Calculated properties

vacant O site with F introduced at the defect near the boundary between Si4O5N2 and (001)-oriented Si, 1.5 Å into the a-Si4O5N2 from interface 1 by r²SCAN (remark: one site in one model; not checked against measurements) -> E_bind(F) referenced to F interstitial 4.7 Å deep in a-Si4O5N2, EF = EV of Si, positive for binding 1.30 eV, F passivation (binding) energy vs. interstitial F at 4.7 Å depth in amorphous Si4O5N2, EF − EV = Eg/2 in Si, positive if bound 0.54 eV
4H-SiC (P63mc), vanadium (V, which isn't a vacancy) on Si's site next to interstitial F, 4H polytype, charge -2, spin 1, on the hexagonal site of Si, about Cs symmetry, nucleus: C with 3 Si at 1.83 to 1.84 Å and 1 V at 2.03 Å, 2.03 Å from the atom with the most spin by HSE -> isotropic HFCC for ¹³C -11.5 MHz, axial component b of the carbon-13 hyperfine tensor (A∥ = a + 2b) 1.01 MHz, N↑ − N↓ in the atom's Voronoi cell 0.013 electrons, Ns↑ − Ns↓ in the atom's PAW sphere -0.004 electrons, spin-up minus spin-down p occupation in the atom's PAW sphere -0.014 electrons
amorphous indium gallium oxide with an atomic In:Ga ratio of 3:1, In atom (bonded to 5 O at 2.05 to 2.30 Å), pristine, quenched model 6 by r²SCAN (remark: such values missed their lab check, which had only other elements; a learned potential made the glass; the sign means little, as η is near 1) -> indium-115 quadrupolar coupling C_Q -268 MHz, electric field gradient asymmetry parameter 0.95
monoclinic HfO2 (P2_1/c, monoclinic), complex formed by a Ta substitutional on Hf and a S substitutional on O (TaHf–SO), charge -1, spin 1, on the O site with 3 Hf at a mean 2.08 Å, about C1 symmetry, nucleus: Ta with 6 O at 2.14 to 2.24 Å and 1 S at 2.33 Å, part of the defect and with the most spin by PBEsol on HSE06 geometries (remark: transition-metal guests' couplings missed their lab check; much of the isotropic part may be the PAW potential's error; the PAW potential made test molecules' isotropic parts too large; the orbital term is left out, and may be large; the isotropic part lacks core polarization) -> Fermi contact term of the ¹⁸¹Ta hyperfine coupling -215 MHz
wurtzite GaN (P6_3mc, hexagonal), complex formed by interstitial H and an O substitutional on N (H(i)–O(N)), total magnetization (μB): 1 for q = +1, 0 for q = 0, metastable minimum for q = +1 by DD-r2SCAN (remark: one charge is never the lowest (negative U); the pair isn't bound at some charges; such values missed their lab check) -> vertical emission energy for recombination of a conduction band electron with the defect in charge state +1 1.03 eV, vertical optical transition energy for electron ionization at q = 0 3.29 eV, vertical optical emission energy, defect to valence band, charge 0 before capture 0.40 eV, vertical excitation energy from the VBM to the defect level, initial charge state +1 2.66 eV
amorphous phase of In-Ga-Zn-O with 1:4:1 cation stoichiometry, Ga atom (bonded to 5 O at 1.84 to 2.18 Å), pristine, quenched model 3 by HSE06 on r2SCAN geometries (remark: such values missed their lab check; a learned potential made the glass) -> NQCC C_Q for Ga-71 17.1 MHz
Al2O3, struck Al lattice atom, corundum structure, PKA coordinated by 6 O, 190-atom supercell at 0 K, recoil direction [0.22 -0.47 0.25 1], 41° from the direction to a bonded neighbor, impact parameter 0.7 Å with the Al atom 2.6 Å ahead by r2SCAN molecular dynamics -> peak kinetic energy of the most energetic secondary recoil for a primary recoil of 29.7 eV 12.1 eV, peak kinetic energy of the most energetic secondary recoil for a primary recoil of 35.7 eV 16.0 eV, peak kinetic energy of the most energetic secondary recoil for a primary recoil of 39.1 eV 18.1 eV, peak kinetic energy of the most energetic secondary recoil for a primary recoil of 42.8 eV 20.4 eV
reaction HI* → H* + I* on Ru(0001) precovered with 1.9 chd per nm², 1.59 nm² cell, chd: 1,3-cyclohexadiene by harmonic transition-state theory on rev-vdW-DF2 (remark: this method missed its lab check on clean surfaces' barriers; any barrier to entering the layer is left out; the saddle is mainly another motion than the bond's breaking) -> log10 γ (reaction probability per gas-phase collision with the surface, no blocking by the layer, 300 °C) 0.0